According to LDA, cubic Cu4IrTa (No. 216) has a density of states within about 0.4 eV of the Fermi level of 0.374 states/eV per atom.

At the LDA level, a neutral Mg-on-Al antisite defect (Mg_{Al}) in tetragonal AlLa2Mg (No. 123) (32-atom host supercell) shows a density of states within about 0.4 eV of the Fermi level of 0.851 states/eV per atom.

According to LDA, Ru-site Pd (Pd_{Ru}) (site 1 of 2) in monoclinic Al6CoRh2Ru3 (No. 12) (1 of 6 replaced) has a density of states within about 0.4 eV of the Fermi level of 0.321 states/eV per atom.

At the mBEEF level, tetragonal Ga2IrZr5 (No. 139) shows a density of states within about 0.4 eV of the Fermi level of 0.856 states/eV per atom.

According to v2-sregTM, trigonal HfPTi (No. 157) has a density of states within about 0.4 eV of the Fermi level of 0.817 states/eV per atom.

According to HSE06, monoclinic CuHf4Ni3 (No. 6) has a density of states within about 0.4 eV of the Fermi level of 0.468 states/eV per atom.

At the PBEsol level, a neutral missing Sn atom (V_{Sn}) in monoclinic Au3GaInSn (No. 11) (24-atom host supercell) shows a density of states within about 0.4 eV of the Fermi level of 0.335 states/eV per atom.

At the HSE06 level, Co-site Zn (Zn_{Co}) in tetragonal Al2CoNi2Pt (No. 99) (1 of 4 replaced) shows a density of states within about 0.4 eV of the Fermi level of 0.326 states/eV per atom, a spin polarisation near the Fermi level of -4.96 %, a net spin moment of the cell of 5.912 μB and a largest spin moment on one atom of 1.943 μB.

At the r²SCAN-L level, tetragonal CaCoRuSi2 (No. 119) shows a density of states within about 0.4 eV of the Fermi level of 0.492 states/eV per atom.

At the vdW-DF-cx level, a neutral missing Al atom (V_{Al}) in tetragonal Al4CuRu (No. 139) (24-atom host supercell) shows a density of states within about 0.4 eV of the Fermi level of 0.454 states/eV per atom.

At the r²SCAN+rVV10 level, Ni substituting for Cu in L12 AuCu3 (Pm-3m) (1 in 24) shows a density of states within about 0.4 eV of the Fermi level of 0.303 states/eV per atom.

At the r²SCAN-L level, Au substituting for Mo in MoB (C2/c) (1 in 14) shows a density of states within about 0.4 eV of the Fermi level of 0.437 states/eV per atom.

According to PBEsol, BaRuV2O8 (P-3m1) has a density of states within about 0.4 eV of the Fermi level of 0.297 states/eV per atom, a spin polarisation near the Fermi level of -63.24 % and a largest spin moment on one atom of 1.086 μB.

At the SCAN level, monoclinic CaIn2SnTe4 (No. 10) shows a density of states within about 0.4 eV of the Fermi level of 0.427 states/eV per atom.

According to LDA, trigonal CrMo7N8 (No. 156) has a density of states within about 0.4 eV of the Fermi level of 0.427 states/eV per atom.

At the HSE06 level, Ca2Au2PSb (P3m1) (remark: doubtful) shows a density of states within about 0.4 eV of the Fermi level of 0.138 states/eV per atom.

At the PBEsol level, As-site Ge (Ge_{As}) (site 2 of 3) in tetragonal As4Co3La2Mn (No. 115) (1 of 16 replaced) (remark: not the ground state) shows a density of states within about 0.4 eV of the Fermi level of 0.699 states/eV per atom, a spin polarisation near the Fermi level of 0.97 %, a net spin moment of the cell of 11.21 μB and a largest spin moment on one atom of 2.904 μB.

At the rev-vdW-DF2 level, D019 Ir3Mo shows a density of states within about 0.4 eV of the Fermi level of 0.638 states/eV per atom.

According to r2SCAN, tetragonal Al14CaCdSr4 (No. 121) has a density of states within about 0.4 eV of the Fermi level of 0.311 states/eV per atom and an energy of mixing from Sr2CaAl7 and Sr2CdAl7 in the P-4m2 structure of 12.07 meV/atom.

At the PBEsol level, Ti-site Pd (Pd_{Ti}) in osbornite (NTi) (1 of 27 replaced) shows a density of states within about 0.4 eV of the Fermi level of 0.380 states/eV per atom.

At the HSE06 level, triclinic Fe2LaO12Sr3Ta2 (No. 1) shows a density of states within about 0.4 eV of the Fermi level of 0.021 states/eV per atom, a spin polarisation near the Fermi level of -100 % and a largest spin moment on one atom of 4.189 μB.

At the optPBE-vdW level, Ag9Ga2Sn16 (Cm) (far pair) shows a density of states within about 0.4 eV of the Fermi level of 0.405 states/eV per atom.

At the r2SCAN level, tetragonal NSc2SnTi (No. 123) shows a density of states within about 0.4 eV of the Fermi level of 0.787 states/eV per atom.

At the vdW-DF3-opt1 level, Zn-site Hg (Hg_{Zn}) in tetragonal PPd8Zn2 (No. 123) (1 of 8 replaced) shows a density of states within about 0.4 eV of the Fermi level of 0.693 states/eV per atom.